Simulation summary

With HSE06 at r2SCAN's lattice, we obtain for the carbon-tin pair (C<sub>i</sub>–Sn<sub>Si</sub>) in diamond cubic silicon (Fd-3m, No. 227) (charge 0, Cs symmetry, local vibrational mode: the highest of 3) a harmonic wavenumber (64-site cell, one k-point) of 1063 cm-1.

With r2SCAN+rVV10, we obtain for a loss peak (mostly the O-H stretch of weakly hydrogen-bonded OH bonded to Si) in the infrared difference spectrum (after less before, reacting groups only, field normal to the surface, 20 cm-1 line width) of the step O-H* + HfBr4 → O-HfBr3* + HBr on Q³ α-cristobalite SiO<sub>2</sub>(101) surface (4.9 SiOH nm⁻²) (1.6 nm² cell) (remark: such values missed their lab check in r2SCAN+rVV10; the product may have lower forms) a harmonic wavenumber of 3696 cm-1.